DFT results

Crystal & Symmetry & System & Method & Remark & Result \\
\hline
LuAl$_{3}$ & Pm$\bar{3}$m, No. 221 & Cl dopant on an Al site & r2SCAN & - & point-defect relaxation volume from a 216-site supercell calculation 10.8 Å3; shortest defect–Lu distance 2.88 Å; Cl defect-atom offset from the site center, Δr 0.34 Å; Bader charge of the Cl defect atom -0.94 e \\
an isolated pair of neutral Re atoms & - & lowest electronic state found, head-on collision, by centre-of-mass energy & scalar-relativistic r2SCAN & not checked against measurements; lacks spin-orbit coupling, which matters here & distance of closest approach r$_{0}$ at E = 1 eV 1.719 Å; distance of closest approach r$_{0}$ at E = 3 eV 1.671 Å; distance of closest approach r$_{0}$ at E = 10 eV 1.563 Å; distance of closest approach r$_{0}$ at E = 30 eV 1.409 Å; distance of closest approach r$_{0}$ at E = 100 eV 1.196 Å \\
N-decorated O vacancy near the interface of amorphous HfO$_{2}$ on amorphous InGa$_{3}$Zn$_{2}$O$_{8}$ & - & in the amorphous HfO$_{2}$, 2.0 Å away from interface 1 & TASK & one site in one model; a metastable level in HSE06; the same calculation in HSE06 missed its lab check & E$_{t}$ − E$_{v}$ (0/-1), a-InGa$_{3}$Zn$_{2}$O$_{8}$ 1.33 eV \\
amorphous oxide with a metal composition of In:Ga:Zn = 1:3:6 & - & O atom (bonded to 1 In and 3 Zn; 3.74 Å from the defect) at an O vacancy (charge 0; the missing O was bonded to 1 In, 2 Ga and 1 Zn; nearest metals Ga at 1.7 Å, Ga at 1.7 Å, Zn at 1.8 Å, In at 2.7 Å and Ga at 3.2 Å) & HSE06 on r2SCAN geometries & such values missed their lab check; a learned potential made the glass & electric quadrupole coupling constant C_Q of the O-17 nucleus 1.78 MHz \\